DFT results

rev-vdW-DF2 run on IrCp(CO)2 adsorbed on Ir(211) precovered with 7.7 O per nm², slab area 1.82 × 10⁻¹⁴ cm² per cell (remark: an adsorbed state may be short-lived) finished: net adsorbate charge (Bader partitioning of the electron density) = 0.16 e, change in work function due to adsorption = -0.69 eV, harmonic ν_max of the adsorbate = 3124 1/cm
rev-vdW-DF2 run on cyclo[CH2CHCHCHCHCH]* on Rh(100) finished: net adsorbate charge (Bader partitioning of the electron density) = -0.16 e, ΔΦ (after minus before adsorption) at one adsorbate per 1.16 nm² = -0.79 eV, harmonic ν_max of the adsorbate = 3084 1/cm